When HfTaMo (Imma) is calculated with r2SCAN meta-GGA, the mean imaginary part of the interband dielectric function from 800 to 2500 nm is 41.
We ran r2SCAN+rVV10 on Nb2CTeSe (No. 156) and found that its plasma frequency ωp is 1.86 eV, its Fermi-surface rms average of vF is 3.56 ×10⁵ m/s, its ρλ is 56.3 ×10⁻¹⁶ Ω m², its minimum plasma energy ħω_p is 0.71 eV, its largest principal plasma frequency is 2.22 eV and its ρλ along the most favorable axis is 40.3 ×10⁻¹⁶ Ω m².
When HgCa2NaF8 (No. 47) is calculated with r2SCAN meta-GGA, the absolute local spin moment on Hg including SOC is 0.28 μ_B.
We ran r2SCAN meta-GGA on OsCuAc2O8 (No. 2) and found that its atomic volume is 13.9 Å^3/atom.
We ran HSE06 hybrid DFT on AuAgTeSe3 (No. 11) and found that its computed smallest direct gap is 1.04 eV, its computed E_gap with SO coupling is 0.27 eV and its computed SOC-corrected minimum direct gap is 1.06 eV.
We ran r2SCAN meta-GGA on Cu2RhBa (No. 166) and found that its atomic volume is 21.6 Å^3/atom.
We ran r2SCAN+rVV10 on Bi5YLa4 (No. 87) and found that its elastic stiffness constant C11 is 119 GPa, its elastic stiffness constant C12 is 29.0 GPa, its elastic stiffness constant C13 is 14.9 GPa, its elastic stiffness constant C33 is 133 GPa, its elastic stiffness constant C44 is 19.7 GPa and its elastic stiffness constant C66 is 33.8 GPa.
When Cs3GaAs2 (P21/c) is calculated with r2SCAN+rVV10, the mean Bader charge on cesium atoms is 0.71 e, the mean Bader charge on gallium atoms is 0.45 e and the mean Bader charge on arsenic atoms is -1.28 e.